Calculated properties

Within PBEsol, Ac₄O₄Br₃Cl in I4mm is found to have an energy of formation of -3.14 eV per atom.
Rh₂Pt(0001) in P-3m1 (thickness t = 19.9 Å) was studied in r2SCAN+SOC, where its surface energy equals 2.45 J/m².
Within r2SCAN+D3(BJ)-ATM+SOC, NbMo₂Al₈(100) in C2/m (thickness t = 4.5 Å) is found to have a calculated band gap of 0.00 eV.
Within PBEsol, the neutral point defect Bᵢ in YRhAu₂ in P4/mmm (simulation box of 32 atoms) (remark: doubtful) is found to have a density of states within about 0.4 eV of the Fermi level of 0.351 states/eV per atom.